Computed values

crystal & system & theory & remark & Bader net atomic charge of the reacting C at the saddle point [e] & Bader net atomic charge of the reacting H at the saddle point [e] \\
\hline
bare cubic TaN(100), distorted & reaction Ru(C6H6)(chd) → C12H13Ru* + H* (by C-H scission, on the surface's metal atoms; Ru(C6H6)(chd) = (benzene)(1,3-cyclohexadiene)ruthenium), 1.54 nm² cell & r²SCAN+rVV10 & a structure isn't fully relaxed; the ideal slab's distortion is peculiar to this cell & -0.41 & -0.10 \\
clean Cu(111) surface & reaction Co(iPr-amd)2 → C16H33CoN4* + H* (by C-H scission; Co(iPr-amd)2 = bis(N,N'-diisopropylacetamidinato)cobalt), 1.48 nm² supercell & r²SCAN+rVV10 & - & 0.54 & -0.24 \\
clean Ru(0001) surface & reaction Hf(NMe2)4 → C8H23HfN4* + H* (by C-H scission; Hf(NMe2)4 = tetrakis(dimethylamido)hafnium) at a full inhibitor layer of 1-hexene (bound by BuCHCH2 → C6H11* + ½ H2; 4.4 per nm²), 1.57 nm² supercell & r²SCAN+rVV10 & the inhibitors move aside, over an unknown barrier & 0.25 & -0.02 \\
clean Rh(111) surface & reaction Ru(EtCp)2 → C14H17Ru* + H* (by C-H scission; Ru(EtCp)2 = bis(ethylcyclopentadienyl)ruthenium), 0.99 nm² supercell & r²SCAN+rVV10 & crowded by its periodic images; r2SCAN+rVV10's magnetism here may be an artefact & -0.18 & 0.01 \\